r2SCAN predicts that an O atom (bonded to 3 In; 2.97 Å from the defect) at an O vacancy holding one H (charge +1; as H on metal; the missing O was bonded to 3 In and 1 Zn; nearest metals Zn at 2.0 Å, In at 2.0 Å, In at 2.7 Å, In at 3.1 Å and Ga at 3.3 Å) in amorphous phase of InGaZnO4 (3 K/ps quench) (remark: not checked against measurements; a learned potential made the glass; without the cell's charged background, about 0.2 eV higher per unit of positive charge; with the core hole its sign may differ) has an initial-state chemical shift of the O 1s binding energy from its mean in the defect-free film of -0.60 eV and an initial-state contribution to the O 1s binding energy shift, referenced to the same atom with no defect present of -0.09 eV. r2SCAN gives an O atom (bonded to 2 In and 1 Ga; 3.18 Å from the defect) at an O vacancy holding one H (charge -1; as H on metal; the missing O was bonded to 3 In and 1 Zn; nearest metals In at 1.9 Å, In at 2.2 Å, In at 2.2 Å, In at 2.4 Å and Zn at 2.9 Å) in amorphous InGaZnO_x (In/Ga/Zn molar ratio 4/2/3) (remark: not checked against measurements; a learned potential made the glass; it may ionize in a larger cell; metals trap two of the electrons, and in HSE06 such forms are almost never as stable as charge +1; without the cell's charged background, about 0.2 eV higher per unit of positive charge; with the core hole its sign may differ) an initial-state chemical shift of the O 1s binding energy from its mean in the defect-free film of -0.76 eV and an initial-state contribution to the O 1s binding energy shift, referenced to the same atom with no defect present of -0.47 eV.